First-principles data

When SbAlO₃ (space group R3m) is calculated with HSE06+BSE, the 589 nm refractive index with excitonic contributions included is 2.410.

We ran HSE06+BSE on SnHf₂GeO₈ (space group I4̄m2) ([110], [001] shear strain component = +2.25%) and found that its 589 nm refractive index with excitonic contributions included is 2.131.

In experiments on TeO2 (Pbca), the refractive index is 2.18 (tellurite, orthorhombic, at 671 nm). We ran HSE06+BSE on β-TeO2 (space group Pbca) and found that its 589 nm refractive index with excitonic contributions included is 2.365.

When Ga2Si2O7 (space group C2/m) (-3.6% uniaxial strain along [001], other dimensions held) is calculated with HSE06+BSE, the 589 nm refractive index with excitonic contributions included is 1.847.

We ran G0W0+BSE on AlBN₂ (space group P3m1) and found that its 589 nm refractive index with excitonic contributions included is 2.268.

We ran G0W0+BSE on ZrSi₃O₈ (space group Cmmm) and found that its 589 nm refractive index with excitonic contributions included is 1.926.

When Mg2GaAl3O8 (space group R3m) is calculated with G0W0+BSE, the 589 nm refractive index with excitonic contributions included is 1.764.

When LiNbO3-type ZnGeO3 (space group R3c) (at 4.5 GPa) is calculated with HSE06+BSE, the 589 nm refractive index with excitonic contributions included is 2.029.

When wurtzite-derived BeSiN₂ (-1.5% (001) biaxial strain) is calculated with HSE06+BSE, the 589 nm refractive index with excitonic contributions included is 2.143.

As measured, Xe (solid, Fm-3m) at ambient pressure has a refractive index of 1.485 (at 589 nm, 80 K). We ran HSE06+BSE on Xe (space group Im3̄m) (at 4.5 gigapascals) and found that its 589 nm refractive index with excitonic contributions included is 1.907.

When SnMg₂O₄ (space group C2/m) is calculated with HSE06+BSE, the 589 nm refractive index with excitonic contributions included is 1.932.

We ran HSE06+BSE on GaY₃O₆ (space group Cmc2₁) ((001) plane strained biaxially by +2%, remaining dimensions unchanged) and found that its 589 nm refractive index with excitonic contributions included is 2.048.